Computed values

Compound  Space group  experiment  Method  Result
urania (UO2)  Cmce  UO2 (Fm-3m): density = 10.96 g/cm³ (293 K)  r2SCAN+U  theoretical density 10.88 g/cm3
yttrium oxyiodide (YOI)  P4/nmm  -  PBE  heat of formation -2.7 eV atom⁻¹
B2C  Cm  -  HSE06  theoretical band gap 3.5 eV
RbTaSe3  Cmc21  -  HSEsol  cell volume per atom 29 Å^3/atom